We ran PBEsol on tetragonal Fe3Co2Ni7 (P-4m2, No. 115) (+1.2% equibiaxial strain in (001)) and found that its density of states within about 0.4 eV of the Fermi energy is 0.809 states/eV per atom, its spin polarization around the Fermi energy is -51.35 %, its maximum atom-resolved spin moment is 2.770 Bohr magnetons, its E_strained − E_unstrained is 2.358 meV per atom and its average in-plane normal stress (+ tensile, − compressive) is 3.082 GPa.
When Zn2SSe (P3m1) (-3.6% biaxial strain in the (0001) plane, other dimensions held) is calculated with PBEsol (remark: doubtful), the E_strained − E_unstrained is 30.89 meV per atom.
We ran PBE on LuYNi4Si4 (C2/m) (+1.5% biaxial strain in the (001) plane) and found that its density of states within about 0.2 eV of the Fermi energy is 0.624 states/eV per atom, its E_strained − E_unstrained is 5.779 meV per atom and its average in-plane normal stress (+ tensile, − compressive) is 3.891 GPa.
We ran r2SCAN+rVV10 on tetragonal MnFe6Co (P4/mmm, No. 123) (P4/mmm ordering, 100% unlike pairs) (remark: doubtful: it includes the strain energy of another functional's geometry) and found that its energy per atom referenced to the P4/mmm-ordered phase with 0% unlike pairs is 1.103 meV per atom.